Simulation summary

compound & space group & system & functional & remark & result \\
\hline
orthorhombic Nb$_{2}$CuSi$_{2}$ & Immm, #71 & - & DFT (PBEsol) & - & density of states within about 0.2 eV of the Fermi level 0.450 states/eV per atom \\
tetragonal TaRuPt$_{2}$ & P4/mmm, #123 & $\mathrm{W_{Ta}}$ defect, 1 in 8 & DFT (PBEsol) & - & density of states within about 0.4 eV of the Fermi level 0.528 states/eV per atom \\
orthorhombic SnGe$_{2}$ (001) surface & Cmcm, #63 & 10.3 Å film, hydrogen-capped & DFT (r2SCAN) & - & work function 3.99 eV \\
hexagonal pentaniobium trisilicide (Nb$_{5}$Si$_{3}$) & P6$_{3}$/mcm, #193 & $\mathrm{Rh_{Nb}}$ defect (8-fold site), 1 in 20 & r2SCAN+SOC & - & density of states within about 0.4 eV of the Fermi level 0.677 states/eV per atom \\
triclinic arsenic telluride (As$_{2}$Te$_{3}$) & P-1, #2 & $\mathrm{S_{As}}$ defect, 1 in 18 & TASK & - & calculated gap between filled and empty levels 0.000 eV \\
MgZnSSe & P63mc & (10-10) surface, 10.4 Å film & hybrid DFT (HSE06) & - & electron affinity 3.40 eV \\
monoclinic Ca$_{3}$Ni$_{2}$Sn$_{4}$ (010) surface & C2/m, #12 & 9.1 Å film & DFT (r2SCAN) & - & work function 3.90 eV \\
monoclinic Zr$_{2}$AuAl$_{2}$ & C2/m, #12 & $\mathrm{Ga_{Au}}$ defect, 1 in 6 & OFR2 & doubtful: it includes the strain energy of another functional's geometry & substitution energy 0.16 eV \\
triclinic Cd$_{2}$Zn$_{3}$Hg$_{3}$S$_{6}$Se$_{2}$ & P1, #1 & - & MACE-MPA-0 (machine-learned potential) & - & energy of formation -0.50 eV/atom \\
trigonal TiMoSiC$_{3}$ & P3m1, #156 & - & hybrid DFT (HSE06) & - & density of states within about 0.4 eV of the Fermi level 0.167 states/eV per atom \\
KBaHgSb & F-43m & - & hybrid DFT (HSE06) & - & calculated smallest direct gap 1.597 eV; hole mass (harmonic mean over directions) 0.400 m_e \\
rhombohedral FrIBrCl & R3m, #160 & neutral $\mathrm{F_{i}}$ defect, 32-atom cell & DD-RSH-CAM & - & calculated widest gap near the Fermi level 3.725 eV; calculated gap between filled and empty levels 3.725 eV; net spin moment of the cell 1 μB; largest spin moment on one atom 0.348 μB \\
monoclinic Hf$_{2}$SnS$_{4}$Se$_{2}$ & Cm, #8 & two-dimensional structure, 2 layers & rev-vdW-DF2 & - & hole mass (harmonic mean over directions) 0.354 m_e \\
MnNi2Ga3 & P4/mmm & (110) surface, 7.7 Å film & DFT (PBEsol) & - & net moment 0.46 μB/atom \\
LuLi3Ag2 & C2/m & - & SOGGA & - & volume 18.4 Å³/atom \\
rhombohedral CdZn$_{3}$S$_{2}$Se$_{2}$ & R3m, #160 & neutral $\mathrm{V_{Cd}}$ defect, 32-atom cell & WC & doubtful: the moment doesn't fit the electron count, so bands are partly filled on this k-mesh & net spin moment of the cell 0.697 μB; largest spin moment on one atom 0.084 μB \\
monoclinic Nb$_{6}$C$_{5}$ & C2/m, #12 & $\mathrm{Ta_{Nb}}$ defect (site 1 of 2), 1 in 18 & DFT (r2SCAN) & - & substitution energy -0.08 eV \\
orthorhombic Y$_{3}$CuO & Cmcm, #63 & - & hybrid DFT (HSE06) & doubtful: it includes the strain energy of another functional's geometry & energy of formation -1.30 eV/atom \\
orthorhombic SrZnGa$_{2}$Sn (100) surface & Imm2, #44 & 8.9 Å film & PBEsol+D3(BJ) & - & calculated band gap 0.00 eV \\
tetragonal Hf$_{3}$Ru$_{2}$Pd & P4/mmm, #123 & - & PET-OMAD-S (machine-learned potential) & without LO-TO splitting & top optical phonon 190 cm-1 \\
Al2PSb & Pmc21 & (110) surface, 10.6 Å film & DFT (r2SCAN) & - & electron affinity 3.80 eV \\
tetragonal Ta$_{3}$Cu$_{2}$ & I4/mmm, #139 & $\mathrm{W_{Ta}}$ defect (14-fold site), 6.67% W & DFT (r2SCAN) & - & density of states within about 0.4 eV of the Fermi level 0.506 states/eV per atom \\
tetragonal WMoCr (100) surface & P4/nmm, #129 & 4.6 Å film & hybrid DFT (HSE06) & - & calculated band gap 0.00 eV \\
tetragonal Fe$_{4}$CoNi$_{15}$ & P4/mmm, #123 & - & MS-PBEl & doubtful: it includes the strain energy of another functional's geometry & energy of formation -0.10 eV/atom \\